First-principles data

Calculations on ScInN$_{2}$ (Pmn2$_{1}$, #31) (uniaxial strain ∥ [001]: +2.4%, transverse dimensions constant) with LDA yield a m$_{e}$* of 0.35 mₑ.
Calculations on RuWO$_{5}$ (P4/nmm, #129) with r2SCAN yield an electronic DOS in a window of about ±0.4 eV centered on the Fermi energy of 0.317 states/eV per atom, a spin polarisation of the electronic states near the Fermi level of -10.86 % and a maximum atom-resolved spin moment of 0.045 μB.
Calculations on CdZnIn$_{4}$O$_{8}$ (F$\bar{4}$3m, #216) with PBEsol yield a shear modulus (VRH average) of 50.53 GPa, an aggregate Young's modulus Y (VRH) of 135.8 GPa, an elastic stiffness c11 of 193.9 GPa, an elastic stiffness c12 of 120.0 GPa and an elastic stiffness c44 of 62.28 GPa.
With LDA, we obtain for GaCu$_{2}$InO$_{4}$ (C2/m, #12) (remark: doubtful) a direction-averaged hole mass m$_{h}$ (harmonic mean) of 3.202 mₑ.
Calculations on Cu$_{2}$O (Pn$\bar{3}$m, #224) ((001) biaxial strain, ε = +2.4%) with GW (G0W0 from PBE) yield a calculated lowest direct bandgap of 0.884 eV. In experiments on unstrained Cu2O (Pn-3m), the band gap is 2.1 eV (298 K).
Calculations on AgCu (P3m1) with r2SCAN yield a unit-cell parameter a of 2.769 Å, a unit-cell edge length c of 8.801 Å, a calculated density of 9.739 g/cm³, an average nearest-neighbor distance of 2.606 Å, a minimum first-shell distance around Cu of 2.490 Å and a distance from Cu to its farthest first-shell neighbor of 2.769 Å. Measurements on AgCu (amorphous) find a density of 9.75 g/cm³ (metallic glass).
Calculations on Fe$_{2}$CoCu (Pmmm, #47) with PBEsol (remark: doubtful) yield a spin polarisation of the electronic states near the Fermi level of -38.70 %.
With PBE, we obtain for RbBr$_{2}$Cl (P4/mmm, #123) a mean atomic volume of 44.8 A^3/atom.